DFT results

B1 InP by PET-OMat-S (machine-learned potential) => ΔEf 0.02 eV atom⁻¹ [measured: InP (F-43m): formation enthalpy = -22 kcal/mol]
AlCu (P4/mmm, no. 123), (001) plane strained biaxially by +0.75% by PBEsol => strain perpendicular to the (001) plane -0.889 %